DFT results

formula & space group & system & functional & electronic density of states near the Fermi level (within about 0.4 eV) [states/eV per atom] \\
\hline
PdTe2 & P-3m1 & I substituting for Te, 8.33% I & r2SCAN+SOC & 0.487 \\
ordered Sc$_2$PSe$_{0.5}$S$_{0.5}$ & C2/c, no. 15 & - & SG4 & 0.371 \\
TiNiSi$_4$ & C2/m, no. 12 & - & WC & 0.351 \\
Nb$_2$Ti$_3$C$_5$ & R-3m, no. 166 & - & DFT (PBEsol) & 0.295 \\
Pt$_2$In$_3$ & P-3m1, no. 164 & substitutional Ga impurity at the Pt site ($\mathrm{Ga_{Pt}}$), on 1 of 12 sublattice sites & optB88-vdW & 0.277 \\
MgHfNiCu & F-43m, no. 216 & substitutional Mn impurity at the Cu site ($\mathrm{Mn_{Cu}}$), on 1 of 8 sublattice sites & r2SCAN meta-GGA & 0.630 \\
La$_2$Rh$_4$AlGe$_3$ & P-4m2, no. 115 & - & rev-vdW-DF2 & 0.641 \\
Sr$_2$Pt$_3$AuGe$_4$ & P-4m2, no. 115 & - & r2SCAN meta-GGA & 0.409 \\